First-principles data

[ωB97X-D3(BJ)] gas-phase reaction BBr(OCH₃)₂ + CH₃OH → B(OCH₃)₃ + HBr: ΔS‡(298 K, 1 bar) relative to separated reactants on the singlet surface = -175.7 J/(mol K), zero-point energy correction to the activation enthalpy from separated reactants (singlet pathway) = 5.2 kJ/mol
[ωB97X-D3(BJ)] gas-phase ligand-exchange reaction TaF₅ + SiCl(CH₃)₃ → TaClF₄ + SiF(CH₃)₃: ΔS‡(298 K, 1 bar) relative to separated reactants on the singlet surface = -170.7 J/(mol K), zero-point energy correction to the activation enthalpy from separated reactants (singlet pathway) = 3.4 kJ/mol
[ωB97X-D3(BJ)] gas-phase protolysis YCp3 + HCOOH → Y(HCOO)Cp2 + CpH: ΔS‡(298 K, 1 bar) relative to separated reactants on the singlet surface = -166.2 J/(mol K), zero-point energy correction to the activation enthalpy from separated reactants (singlet pathway) = -8.9 kJ/mol
[ωB97X-D3(BJ)] gas-phase ligand-exchange reaction HfCl₄ + GeH₄ → HfHCl₃ + GeH₃Cl: ΔS‡(298 K, 1 bar) relative to separated reactants on the singlet surface = -138.6 J/(mol K), zero-point energy correction to the activation enthalpy from separated reactants (singlet pathway) = 6.2 kJ/mol
[ωB97X-D3(BJ)] CpRh(C4H6) + PH₃ gas-phase protolysis to Rh(CH₂CHCHCH₂)(PH₂) + CpH: ΔS‡(298 K, 1 bar) relative to separated reactants on the singlet surface = -151.4 J/(mol K), zero-point energy correction to the activation enthalpy from separated reactants (singlet pathway) = -2.9 kJ/mol
[ωB97X-D3(BJ)] gas-phase reaction BBr₃ + (CH₃)₂NNH₂ → BBr₂NHN(CH₃)₂ + HBr: ΔS‡(298 K, 1 bar) relative to separated reactants on the singlet surface = -174.4 J/(mol K), zero-point energy correction to the activation enthalpy from separated reactants (singlet pathway) = -3.0 kJ/mol
[ωB97X-D3(BJ)] the gas-phase oxidative addition Pt(CH3)2(cod) + GeH4 → PtH(GeH3)(CH3)2(cod), cod: 1,5-cyclooctadiene: ΔS‡(298 K, 1 bar) relative to separated reactants on the singlet surface = -167.7 J/(mol K), zero-point energy correction to the activation enthalpy from separated reactants (singlet pathway) = 9.7 kJ/mol
[ωB97X-D3(BJ) (ωB97X-V for some structures)] gas-phase reaction W(NH₂)F₅ + NH₃ → W(NH₂)₂F₄ + HF: ΔS‡(298 K, 1 bar) relative to separated reactants on the singlet surface = -162.4 J/(mol K), zero-point energy correction to the activation enthalpy from separated reactants (singlet pathway) = 7.1 kJ/mol